Simulation summary

| compound | space group | theory | energy of formation [eV per atom] |
|---|---|---|---|
| cubic Ga7Ni3 | Im-3m | DFT-r2SCAN | -0.31 |